Within G0W0@ωB97X-D3(BJ)//ωB97X-D3(BJ), gaseous AsFCl2 (name: dichlorofluoroarsine) (remark: not checked against measurements) is found to have an ionisation energy of occupied level 9, counted from the highest, degenerate levels grouped of 20.6 eV, an ionisation energy of occupied level 10, counted from the highest, degenerate levels grouped of 25.4 eV, an ionisation energy of occupied level 11, counted from the highest, degenerate levels grouped of 26.7 eV and an ionisation energy of occupied level 12, counted from the highest, degenerate levels grouped of 37.1 eV.
the electron-induced heterolytic cleavage YCl$_{2}$(NiPr$_{2}$) → YCl(NiPr$_{2}$)⁺ + Cl⁻ with isomerization of the cation in the gas phase was studied in r2SCAN-D4//ωB97X-D3(BJ) (remark: not checked against measurements), where its thermochemical threshold E$_{th}$(0 K) equals 7.15 eV.
Within ωB97M-V/C-PCM//B3LYP-D4, Si-Si bond oxidation in an aqueous medium with ClO⁻ as the oxidant (silicon represented by a SiF$_{3}$-SiH$_{3}$ cluster) (3 more waters included explicitly, 1 mol dm⁻³ etchant, oxidation proceeds stepwise) (remark: this method missed its lab check; no saddle was found, so a constrained structure stands in for it) is found to have a relative Gibbs energy of TS1 (Si-O bond forming and H transfer, 25 °C, separated reactants taken as zero) of 34.3 kJ mol⁻¹.
Within harmonic transition-state theory on r2SCAN+rVV10//rev-vdW-DF2, the reaction of adsorbed MoO$_{2}$Cl$_{2}$ with adsorbed Al to give adsorbed MoO$_{2}$Cl and adsorbed AlCl on Mo(110) pre-covered with 14.3 Al atoms per nm² (slab cell with a surface area of 1.12 nm²) (remark: the same calculation in rev-vdW-DF2 missed its lab check on clean surfaces' barriers; it may split as it lands; the barrier may be too low, as DFT didn't follow the whole path; may be too fast, as any rise to the separated fragments isn't counted) is found to have a base-10 logarithm of the per-site forward rate constant in s⁻¹ at 200 °C and unit coverages of -0.1, a base-10 logarithm of the per-site forward rate constant in s⁻¹ at 300 °C and unit coverages of 2.2 and a base-10 logarithm of the per-site forward rate constant in s⁻¹ at 400 °C and unit coverages of 3.7.
A N–Ga defect pair (NAs–GaAs) in zincblende gallium arsenide in F$\bar{4}$3m (charge 0, spin 1, about Cs symmetry, nucleus: Ga with 3 As at 2.46 to 2.47 Å and 1 Ga at 2.48 Å, 2.48 Å from the atom with the most spin) was studied in HSE06 (remark: the ground state is unsure; the isotropic part lacks core polarization), where its principal value of A(⁶⁹Ga) closest to zero equals 77.3 MHz, its middle principal value of A(⁶⁹Ga) by magnitude equals 79.2 MHz and its ⁶⁹Ga principal hyperfine coupling constant (largest in magnitude) equals 113 MHz.
Within ωB97M-V/C-PCM//B3LYP-D4 with no outer waters, the aqueous half-reaction [WO2F(OH)2(H2O)]⁻ + H⁺ + e⁻ ⇌ [WOF(OH)3]⁻ + H2O (remark: the same calculation in ωB97M-V/SMD missed its lab check) is found to have a standard-state reduction potential referenced to SHE of -0.41 V.
substitutional Cl on the O site in amorphous Ga-Zn-O (Ga:Zn = 2:1) (Fermi level at E$_{c}$, μ referenced to ½E[Cl$_{2}$] and ½E[O$_{2}$]) was studied in r2SCAN (remark: a learned potential made the glass; not checked against measurements), where its σ of the defect formation energy E^f over all sampled sites for q = +1 equals 0.56 eV.
Within optB88-vdW on rev-vdW-DF2 geometries, an ordered monolayer of the thiol C10H5F17S (R-SH → RS* + ½ H2, R = 1H,1H,2H,2H-perfluorodecyl) on bare WC(0001), ending in W (surface density 3.42 molecules per nm², 1 in each cell) (remark: this kind of calculation missed its lab check; such changes were mostly too negative; noisy by about 0.05 eV) is found to have a ΔΦ of -0.67 eV.
An ordered monolayer of the phosphonic acid C6H7O3P (R-PO(OH)2 → RPO3H* + H*, R = phenyl, H* on a surface anion) on clean GaN(10$\bar{1}$0) surface (surface density 4.06 molecules per nm², 2 in each cell) was studied in r2SCAN+rVV10 on rev-vdW-DF2 geometries (remark: not checked against measurements; protons moved, so the layer isn't quite the equation's product), where its average reaction energy per adsorbate (uncoated surface and gas as reference, negative = favourable) equals -4.92 eV.
A Mg–Al defect pair (MgSi–AlSi) in β-silicon nitride in P6$_{3}$/m (most stable configuration of each charge state) was studied in HSE06 (remark: the pair may not be bound; the supercell may bias an open shell's anisotropy; not checked against measurements), where its rate of change of the formation energy with equibiaxial tensile strain in (001), charge -2, Fermi level at the top of the valence band equals -345 meV/%, its minimum ∂E$_{form}$/∂ε over orientations, uniaxial tension along [100] with lateral relaxation, charge state -2, Fermi level at E$_{v}$ equals -155 meV/% and its max. dE_f/dε over orientations (uniaxial stress ∥ [100], tensile ε > 0, q = -2, E$_{F}$ = E$_{VBM}$) equals -49 meV/%.
Within r2SCAN on r2SCAN+rVV10 geometries, an O atom (bonded to H and C) of intact adsorbed tBuCOOH on bare Co(0001) (coverage 1.19 per nm²) is found to have a ground-state QTAIM charge of O of -1.22 e, a net Bader charge of the core-ionized oxygen atom, core-hole charge included of -0.79 e and a Bader electrons gained by the adsorbate upon core-hole creation (overestimates the charge transfer) of 0.80.
Within r2SCAN+rVV10, the etch step (*O)3Si(OSi(CH3)3) + HF(g) + HF(g) → (*O)3SiF + HF(g) + Si(CH3)3(OH)(g) (HF replacing OSi(CH3)3, with a second HF as the proton's relay) on amorphous SiO2 with 2.1 OSiMe3 and 2.1 OH per nm² (at the Si that starts bonded to O at 1.59, O at 1.61, O at 1.65 and O at 1.65 Å, whose 1.59 Å bond breaks, 1.45 nm² cell) (remark: this method missed its lab check on barriers; one patch of a glass that a learned potential made; one site of one small amorphous model) is found to have an energy barrier from the adsorbed reactants to the transition state of 0.79 eV, a TS energy relative to isolated reactants of -0.22 eV and an effective barrier (largest energy rise from an earlier to a later state along the pathway, including desorption) of 1.11 eV.
As on Ga's site near the interface of Al2O3 on cation-terminated In0.5Ga0.5As(001) (0.6 Å into the In0.5Ga0.5As from interface 1, the upper cation-terminated (001) face of In0.5Ga0.5As against Al2O3, at a site bonded to 2 As + 2 O) was studied in HSE06 (remark: one site in one model; not converged with the cell's size; this method missed its lab check), where its defect transition level (+2/0) above E$_{V}$ of In$_{0.5}$Ga$_{0.5}$As equals 0.39 eV, its E$_{C}$ − E$_{t}$ (+2/0, In$_{0.5}$Ga$_{0.5}$As) equals 0.13 eV, its thermodynamic transition level ε(+2/0) relative to the valence band maximum of amorphous Al$_{2}$O$_{3}$ equals 2.75 eV and its thermodynamic transition level (+2/0), energy below the conduction band minimum of amorphous Al$_{2}$O$_{3}$ equals 2.68 eV.
Randomly placed Re atoms on Ru sites in Ru in P63/mmc (25.0 per 100 lattice sites, atoms at rest, averaged over directions) was studied in r2SCAN + Kubo-Greenwood on PBEsol geometries, where its residual resistivity ρ$_{0}$ equals 13.3 μΩ cm and its ratio of residual resistivity ρ$_{0}$ to defect content equals 0.53 μΩ cm per % of sites.
a bilayer of GaSe-type GaInSe2 (Se-Ga-In-Se from the bottom) on SnSe2 sliding from AbC AccA to AbC BaaB stacking (sites labeled bottom to top, uppercase for anions and lowercase for cations, strained to the same lattice parameter) was studied in optB86b-vdW (remark: not checked against measurements), where its lattice parameter equals 3.862 Å, its change in electrostatic potential difference across the slab (vacuum above minus vacuum below) equals -95.3 mV and its reversible 2D polarisation P$_{⊥}$ (half the absolute change in perpendicular dipole moment per unit area) equals 0.422 pC/m.
the gas-phase ligand exchange SiH2I2 + SiH(CH3)3 → SiH3I + SiI(CH3)3 was studied in ωB97X-D3(BJ), where its newly formed Si–H bond distance in product 1 equals 1.48 Å, its Mayer bond order of the first product's new silicon–hydrogen bond equals 0.95, its partial atomic charge (Hirshfeld) on Si in product 1 equals 0.28 e, its r_Si–I (new bond in product 2) equals 2.45 Å, its Si-I Mayer BO (bond formed, product 2) equals 1.06 and its q(Si) (Hirshfeld, second product) equals 0.35 e.
the polar Pca2₁ phase of ZrO$_{2}$ with 6.25 cat.% Sr and 12.5 cat.% Ta (no applied stress, one quasirandom Zr$_{26}$Ta$_{4}$Sr$_{2}$O$_{64}$ supercell, single-domain homogeneous reversal by way of the T phase (P4_2/nmc)) was studied in r2SCAN (remark: not checked against measurements; the tetragonal structure is distorted), where its energy offset of the reversed-polarization state from the starting state, without dopant migration equals -12.9 meV per formula unit and its ferroelectric polarization P$_{s}$ along c, half of the total reversal 2P_s equals 46.8 μC/cm2.
Within r2SCAN-D4//ωB97X-D3(BJ), the protonolysis reaction TiHBr$_{3}$(g) + H$_{2}$(g) → TiH$_{2}$Br$_{2}$(g) + HBr(g) (remark: the same calculation in ωB97M-V missed its lab check on transition metals' reaction enthalpies) is found to have a ΔH$_{rxn}$ at 298 K of 201.5 kJ mol⁻¹.
Within r2SCAN, an In atom (bonded to 5 O; 3.68 Å from the defect) at an O vacancy holding one H (charge +1; as H on metal; the missing O was bonded to 2 In and 1 Ga; nearest metals In at 1.9 Å, Ga at 2.0 Å, In at 2.5 Å, In at 3.4 Å and In at 3.4 Å) in amorphous In-Ga oxide (In:Ga = 2:1) (remark: such values missed their lab check, which had only other elements; a learned potential made the glass) is found to have a nuclear quadrupole interaction constant C_Q(¹¹⁵In) of -185 MHz and an EFG tensor asymmetry of 0.41.
A vacancy–C defect pair (V$_\text{Al}$–C$_\text{i}$) in Al$_{3}$Ta (tantalum trialuminide) in I4/mmm (Al vacancy on the 4d site, D0_22 structure) was studied in r2SCAN, where its point-defect relaxation volume from a 256-site supercell calculation equals 5.7 Å^3, its d$_{min}$(defect–Al) equals 1.96 Å, its C–vacancy-centre distance equals 2.18 Å and its Bader net charge of the carbon atom forming the defect equals -2.76 e.
Within DD-RSH-CAM, the Pt interstitial (Pt$_\text{i}$) in zincblende aluminum antimonide (remark: a lower state may be missing; spin-orbit coupling matters here, and is left out; may be too deep; less sure for a partly filled d or f shell; a charge may not be stable; this method missed its lab check) is found to have a (-2/0) defect level above the top of the valence band of 1.55 eV and a (-2/0) defect level below the bottom of the conduction band of 0.24 eV.
Within r2SCAN with a full core hole, an O atom (neighbours Zn at 1.98 Å (which has 4 O), In at 2.11 Å (5 O), In at 2.16 Å (5 O), In at 2.22 Å (5 O)) in non-crystalline In-Zn oxide of metal composition In:Zn = 2:1 (melt-quench model no. 4, without defects, 1 eV smearing, energy calibration from the experimental ZnO peak position) (remark: such values missed their lab check; a learned potential made the glass) is found to have an O K-edge absorption threshold (taken at a cross-section of 0.25 Mb) of 532.02 eV, a normalized first moment of the O K-edge XAS spectrum over 528–548 eV of 538.23 eV, an E$_{peak}$ (O K-edge XAS, peak 1 of 2) of 533.5 eV and an E$_{peak}$ (O K-edge XAS, 2nd of 2 peaks) of 538.4 eV.
wet-chemical oxidation of the Ge-Ge bond in the germanium model cluster Ge(OH)$_{3}$-GeH$_{3}$ by aqueous H$_{2}$O$_{2}$ containing NH$_{3}$ (multi-step oxidation pathway, 3 extra explicit waters, 1 mol L⁻¹ pre-associated etchant) was studied in r2SCAN-D4/SMD//B3LYP-D4 (remark: this method missed its lab check), where its free energy of the pre-reaction complex with respect to the isolated reactants at 25 °C equals 16.9 kJ mol⁻¹, its relative Gibbs energy of TS1 (Ge-O bond forming and H transfer, 25 °C, separated reactants taken as zero) equals 28.5 kJ mol⁻¹, its G(adduct intermediate) − G(separated reactants) at 25 °C equals 27.4 kJ mol⁻¹, its ΔG(TS2) vs. separated reactants (Ge–O forming, Ge–Ge and O–O breaking, 2 H transfers, 25 °C) equals 47.2 kJ mol⁻¹ and its Gibbs free energy change from the separated reactants to the product complex at 25 °C equals -340.9 kJ mol⁻¹.
Within PBEsol on r2SCAN+rVV10 geometries, a zero-bias MIM junction of FE Hf$_{0.5}$Zr$_{0.5}$O$_{2}$(111) (Pca2_1) with Ru(0001) on both sides (6 cation planes thick, ordered alloy, hcp Ru strained to fit the film, single domain, polarization counted from cubic fluorite, with Ga in place of all the outermost cations and 1/2 O removed for each outermost cation at its top interface, polarized away from the top interface) (remark: the same calculation in HSE06 missed its lab check) is found to have an electron injection barrier at the electrode from which the polarization points away of 1.92 eV, a φ$_{Bn}$ at the interface where P points from the film into the electrode of 1.75 eV, a hole Schottky barrier height with polarization pointing away from the interface of 2.02 eV and a hole SBH at the interface on the head side of the polarization vector of 2.20 eV.
Within r2SCAN on HSE06 geometries, a H–P defect pair (H$_\text{i}$–P$_\text{Si}$) in zircon-type ZrSiO$_{4}$ (charge -1, spin 1/2, about C1 symmetry, nucleus: Si with 4 O at 1.62 to 1.63 Å, 3.01 Å from the atom with the most spin) (remark: this charge is never the stable one) is found to have an atomic spin population (Voronoi partitioning) of 0.001 electrons.
Within ωB97X-D3(BJ), the gas-phase protolysis WH2Cp2 + H2O2 → WH(OOH)Cp2 + H2 is found to have an entropy of activation at 298 K with respect to the free reactants (singlet channel, 1 bar standard state) of -146.6 J/(mol K) and a ΔE$_{ZPE}$ (singlet TS minus separated reactants) of -12.6 kJ mol⁻¹.
Within DD-PBE0 on HSE06 geometries, a Ti–F defect pair (TiMg–FO) in MgO (magnesium oxide) in Fm$\bar{3}$m (charge 0, spin 3/2, about Cs symmetry, nucleus: Ti with 5 O at 2.22 to 2.23 Å and 1 F at 2.28 Å, part of the defect and with the most spin) is found to have an atomic spin population (Voronoi partitioning) of 2.185 electrons.
Within HSE06, a Sr–N defect pair (SrHf–NO) in HfZrO$_{4}$ (HZO) in Pc (polar orthorhombic phase, Hf and Zr in alternate (001) planes, charge +2, spin 1/2, on the O site with 2 Hf and 1 Zr at a mean 2.11 Å, about C1 symmetry, nucleus: Zr with 7 O at 2.05 to 2.44 Å, 3.3 Å from the atom with the most spin) (remark: the isotropic part lacks core polarization) is found to have an axial hyperfine parameter b of ⁹¹Zr (defined by A∥ = a + 2b) of -2.06 MHz.
Ge$_\text{i}$ diffusion in monoclinic zirconia (path: the lowest for long-range travel within one plane, charge 0) was studied in PBEsol (remark: a rival form or path lies close; not checked against measurements), where its migration volume (positive if pressure raises the barrier) equals 11.8 Å^3, its rate of change of the diffusion barrier with equibiaxial tensile strain in the (001) plane equals 157 meV/% and its dE_m/dε (uniaxial stress ∥ [100], tensile ε > 0) equals -4 meV/%.
Within r2SCAN on HSE06 geometries, a Sn–In defect pair (SnHf–InHf) in monoclinic hafnium oxide in P2$_{1}$/c (charge 0, spin 1/2, about C1 symmetry, nucleus: Hf with 7 O at 2.04 to 2.22 Å, 2.22 Å from the atom with the most spin) (remark: a lower, rearranged state exists) is found to have an atomic spin population (Voronoi partitioning) of -0.012 electrons.
Sc on Si's site next to interstitial F in 4H-SiC in P63mc (4H polytype, charge +1, spin 1/2, on the quasi-cubic site of Si, about Cs symmetry, nucleus: Si with 4 C at 1.86 to 1.89 Å, 4.47 Å from the atom with the most spin, mean of 2 alike) was studied in PBEsol on HSE06 geometries, where its atomic spin population (Voronoi partitioning) equals 0.011 electrons.
The Co interstitial (Co$_\text{i}$) in monoclinic arsenic triselenide was studied in DD-RSH-CAM, where its r$_{min}$(Co–Se), charge state q = +2 equals 2.62 Å, its r$_{min}$(Co–Se), charge state q = +1 equals 2.59 Å, its r$_{min}$(Co–Se), charge state q = 0 equals 2.41 Å and its r$_{min}$(Co–Se), charge state q = -1 equals 2.43 Å.